Simulation summary

| Formula | Symmetry | System | Functional | Remark | Result |
|---|---|---|---|---|---|
| SiHF2(a) → SiHF(a) + F(a) on the Rh(100) facet | - | - | harmonic transition-state theory on RPBE//rev-vdW-DF2 | only an estimate, as no saddle converged; a reactant or product has no intact minimum; further bonds break past the saddle | log10 of the forward rate constant in s⁻¹ (200 °C) 11.0; log10 of the forward rate constant in s⁻¹ (300 °C) 11.2; log10 of the forward rate constant in s⁻¹ (400 °C) 11.3 |
| vacuum-separated HfO2 (001) slab containing 6 cation planes and constructed from the tetragonal structure (space group P42/nmc) | - | indexed on a 3.6 × 3.6 × 5.2 Å cell, at +3% biaxial strain, bare | HSE06 on r2SCAN+rVV10 geometries | not checked against measurements; it may have no barrier to the lower form; only metastable; the k-mesh can miss a band edge | ionisation energy (mean of both faces) 8.12 eV; electron affinity (mean of both faces) 2.61 eV; theoretical band gap (counting any surface states) 5.51 eV |
| H3PO4-mediated Si–O bond scission in the SiO2 model cluster Si(OH)F2-OSiH3 in water | - | 2 further explicit waters, etchant at 1 mol/L, associative path | r2SCAN-D4/SMD//B3LYP-D4 | this method missed its lab check; in ωB97M-V/SMD it lies below a neighboring minimum, so is no barrier from that side | Gibbs energy of the second transition state relative to the separated reactants (H transfer, 25 °C) 37.0 kJ/mol; Gibbs energy of the third transition state relative to the separated reactants (Si-O breaks, 25 °C) 41.6 kJ/mol |
| tetragonal barium titanium oxide | P4mm | Ag incorporated on the Ba sublattice (AgBa) | HSE06 | the perfect host is probably unstable at 0 K | distance from the Ag atom to its nearest neighbour, O (charge +1) 1.98 Å; displacement of the Ag atom from the lattice site (charge +1) 1.41 Å; distance from the Ag atom to its nearest neighbour, O (charge -1) 2.63 Å; displacement of the Ag atom from the lattice site (charge -1) 0.26 Å |
| anatase TiO2 | I41/amd | Sc on Ti's site, net spin 1 μB at charge 0 and 0 μB at charge -1 | HSE06 | the same atoms are lower as another defect; from an extrapolated curve; such barriers missed their lab check, and real ones can be far lower | Marcus capture barrier (electron capture at charge 0) 0.45 eV |
| TaTiN2 | I4_1/amd | Ga incorporated on the Ta sublattice (GaTa), an ordered alloy | optB86b-vdW on r2SCAN geometries | not checked against measurements | solution energy (against bulk Ga and bulk Ta) 2.68 eV |
| conversion of adsorbed Ti(CH3)Cl3 and adsorbed hydrogen into adsorbed Ti(CH3)Cl2 and adsorbed HCl on N/Ti-terminated TiN(100) | - | - | harmonic transition-state theory on rev-vdW-DF2 | this method missed its lab check on barriers; freeing the products takes more than this barrier; the path's real top is probably higher; only an estimate, as no saddle converged; a reactant or product has no intact minimum | log10 of the forward rate constant in s⁻¹ (200 °C, per site at unit coverages) -7.2; log10 of the forward rate constant in s⁻¹ (300 °C, per site at unit coverages) -3.2; log10 of the forward rate constant in s⁻¹ (400 °C, per site at unit coverages) -0.4 |
| monoclinic zirconium oxide | P2_1/c | Ta-Cl pair (TaZr–ClO), charge -2, on the O site with 3 Zr at 2.05 to 2.16 Å | r2SCAN | - | Bader charge of O (one atom 3.4 Å from the defect's centre) -1.33 e; Bader charge of Zr (one atom 3.6 Å from the defect's centre, the lower in value of 2 sorts there) 2.20 e; Bader charge of Zr (one atom 3.6 Å from the defect's centre, the higher in value of 2 sorts there) 2.59 e; Bader charge of O (mean over 2 atoms 3.7 Å from the defect's centre) -1.31 e; Bader charge of O (one atom 3.8 Å from the defect's centre) -1.37 e; Bader charge of Zr (one atom 4.0 Å from the defect's centre) 2.53 e |
| MoCl4 + Al(C2H5)3 → Mo(C2H5)Cl3 + Al(C2H5)2Cl (gas-phase ligand exchange) | - | - | ωB97M-V//ωB97X-D3(BJ) (ωB97X-V for some structures) | not checked against measurements; a far lower saddle may exist | transition-state enthalpy at 298 K (relative to the separated reactants, triplet path, step 2 of 2) -106.5 kJ/mol |
| elemental silicon | - | Si-Bi pair (Si(i)–Bi(Si)), net spin 0 μB at charge +1 and 1 μB at charge 0, in a metastable form at charge 0 | DD-r2SCAN | from an extrapolated curve; such barriers missed their lab check, and real ones can be far lower | classical capture barrier from the configuration-coordinate curves (electron capture at charge +1) 0.13 eV |
| amorphous In-Ga oxide (In:Ga = 2:1) | - | O atom (of a hydroxyl; neighbours Ga at 1.99 Å (which has 5 O), Ga at 2.01 Å (6 O), In at 2.31 Å (6 O); H at 1.022 Å; 1.02 Å from the defect) at interstitial H (charge +1; as a hydroxyl; nearest metals Ga at 2.4 Å, Ga at 2.4 Å, Ga at 2.4 Å, In at 2.8 Å and In at 2.9 Å), 1 eV broadening, energy scale calibrated to ZnO's measured peak | LAK with a full core hole on r2SCAN geometries | not checked against measurements; a learned potential made the glass | peak cross-section of the O K-edge absorption (1st of 3 peaks) 0.82 Mb; peak cross-section of the O K-edge absorption (2nd of 3 peaks) 1.09 Mb; peak cross-section of the O K-edge absorption (3rd of 3 peaks) 1.09 Mb |
| indium(III) phosphide | - | In antisite on the P site (InP), charge +2, spin 1, about C3v symmetry | HSE06 | the ground state is unsure | net spin on all the In atoms 1.33 electrons; net spin on all the P atoms 0.67 electrons |